compound & space group & case & theory & remark & result \\
\hline
NaAgGaBO$_{4}$ & I$\bar{4}$ & - & HSE06 & doubtful & hole effective mass (harmonic mean over directions) 1.629 m₀ \\
WMo2Se4Te2 & Cm & sheet, 1 layer & rev-vdW-DF2 & - & hole effective mass (harmonic mean over directions) 0.660 m₀ \\
Ba$_{5}$Bi$_{2}$O$_{2}$ & C2/m & - & r²SCAN & doubtful & hole effective mass (harmonic mean over directions) 1.259 m₀ \\
ordered Cd$_{0.5}$Zn$_{0.5}$Te & Cm & - & PBEsol+D3(BJ) & - & hole effective mass (harmonic mean over directions) 0.215 m₀ \\
CsRbK2Lu4P4O2 & Amm2 & - & r²SCAN & doubtful & hole effective mass (harmonic mean over directions) 1.367 m₀ \\
Hf2ZrSnO8 & P-42m & - & HSE06 & doubtful & hole effective mass (harmonic mean over directions) 1.832 m₀ \\
ordered WS$_{1.5}$Te$_{0.5}$ & Cm & - & LDA & - & hole effective mass (harmonic mean over directions) 0.867 m₀ \\
MgBeSn$_{2}$As$_{4}$ & I$\bar{4}$ & - & r2SCAN+D3(BJ) & - & hole effective mass (harmonic mean over directions) 0.183 m₀ \\
K$_{2}$Na$_{2}$Ag$_{2}$SbBi & Pm & - & PBEsol & - & hole effective mass (harmonic mean over directions) 0.579 m₀; VRH shear modulus G 9.15 GPa; polycrystalline Young's modulus (Hill) 24.01 GPa; Γ-point frequency of the computational cell's topmost phonon branch 191.4 cm⁻¹; alloy formation enthalpy from the Amm2 parent compounds Na$_{4}$Ag$_{2}$SbBi and K$_{4}$Ag$_{2}$SbBi 24.72 meV per atom; Voigt-Reuss-Hill Poisson ratio ν$_{VRH}$ 0.312 \\
chromium disulfide (CrS$_{2}$) & R3m & 2D sheet, thickness of 2 layers & rMGGAC & - & hole effective mass (harmonic mean over directions) 2.277 m₀ \\
Sb₄SSeTe₄ & Cm & sheet, 2 ML & r2SCAN+D3(BJ) & - & hole effective mass (harmonic mean over directions) 0.692 m₀ \\
InGa$_{3}$P$_{2}$As$_{2}$ & Cm & - & r²SCAN & - & hole effective mass (harmonic mean over directions) 0.205 m₀; alloy formation enthalpy from the Pmc21 parent compounds In$_{2}$PAs and Ga$_{2}$PAs 25.81 meV per atom \\
K2Au2ZrTe4 & C222 & - & SCAN+rVV10 & - & hole effective mass (harmonic mean over directions) 0.645 m₀ \\
Ba3SiGe2O9 & R-3m & - & PBEsol & - & hole effective mass (harmonic mean over directions) 2.065 m₀; VRH shear modulus G 75.45 GPa; polycrystalline Young's modulus (Hill) 189.6 GPa; elastic tensor component C$_{11}$ 234.6 GPa; elastic tensor component C$_{12}$ 81.84 GPa; elastic tensor component C$_{13}$ 50.90 GPa \\
In$_{2}$AlGa$_{5}$Sb$_{2}$As$_{6}$ & Fmm2 & - & r²SCAN & - & hole effective mass (harmonic mean over directions) 0.082 m₀; alloy formation enthalpy from the Pmm2 parent compounds InAl$_{3}$SbAs$_{3}$ and InGa$_{3}$SbAs$_{3}$ 5.629 meV per atom \\
AsSeCl & C2/m & 2D sheet, 1 ML & PBEsol+D3 & - & hole effective mass (harmonic mean over directions) 0.633 m₀ \\
BeHgS$_{2}$ & Pmn2$_{1}$ & - & v2-sregTM & - & hole effective mass (harmonic mean over directions) 0.944 m₀ \\
Na3HClF & C2/m & - & r²SCAN & doubtful & hole effective mass (harmonic mean over directions) 2.454 m₀ \\
ZrS2 & R-3m & sheet, 2 layers & vdW-DF3-opt1 & - & hole effective mass (harmonic mean over directions) 0.254 m₀ \\
RbNaCdO$_{2}$ & C2/c & - & PBEsol & - & hole effective mass (harmonic mean over directions) 1.172 m₀; VRH shear modulus G 11.33 GPa; polycrystalline Young's modulus (Hill) 31.62 GPa; Voigt-Reuss-Hill Poisson ratio ν$_{VRH}$ 0.395; longitudinal wave velocity of the polycrystalline aggregate 3.724 km/s \\
In$_{2}$BP$_{3}$ & I$\bar{4}$m2 & - & r²SCAN & - & hole effective mass (harmonic mean over directions) 0.194 m₀ \\
LaYTaNbO8 & C2 & - & optB88-vdW & - & hole effective mass (harmonic mean over directions) 1.808 m₀; alloy formation enthalpy from the C2 parent compounds La$_{2}$TaNbO$_{8}$ and Y$_{2}$TaNbO$_{8}$ 12.35 meV per atom \\
Zr$_{2}$TiS$_{4}$Se$_{2}$ & Cm & - & optB88-vdW & - & hole effective mass (harmonic mean over directions) 0.334 m₀ \\
CsSrTeF & P4/nmm & - & PBEsol & - & hole effective mass (harmonic mean over directions) 1.026 m₀; VRH shear modulus G 8.93 GPa; polycrystalline Young's modulus (Hill) 24.19 GPa; elastic tensor component C$_{11}$ 34.53 GPa; elastic tensor component C$_{12}$ 24.47 GPa; elastic tensor component C$_{13}$ 18.97 GPa \\